Simulation summary

Within HISS, nitrogen substituting for oxygen together with added hydrogen near the amorphous SiO2/amorphous InGaZnO4 interface (3.0 Å into the a-InGaZnO4 from interface 1) (remark: one site in one model; a metastable level in HSE06; the glass itself may hold the carrier; the passivant doesn't stay bonded at the defect; includes a wider rearrangement of the stack; an unsure charge correction; the same calculation in HSE06 missed its lab check) is found to have a transition level above valence band of amorphous InGaZnO4 (+6/+5) of 3.10 eV.
O_i near the a-HfO2/a-InGaZnO4 interface (site 1.1 Å deep on the a-InGaZnO4 side of interface 1, coordination 1 Hf + 1 O + 1 Zn for q = +2, 2 In + 1 Zn for q = -2) was studied in DFT-r2SCAN (remark: one site in one model; the glass itself may hold the carrier; includes a wider rearrangement of the stack; the defect moves or rebonds away from this site; not converged with the cell's size; the same calculation in HSE06 missed its lab check), where its transition level above valence band of amorphous InGaZnO4 (+2/-1) equals 0.41 eV and its transition level above valence band of amorphous InGaZnO4 (-1/-2) equals 0.79 eV.
Within DFT-HSE06, an O vacancy with added N near the interface of amorphous Al2O3 on amorphous InGaZnO4 (0.6 Å into the amorphous Al2O3 from interface 1) (remark: one site in one model; a metastable level; the defect moves or rebonds away from this site; includes a wider rearrangement of the stack; its depth differs with its charge; this method missed its lab check) is found to have a transition level above valence band of amorphous InGaZnO4 (+3/+2) of 1.64 eV.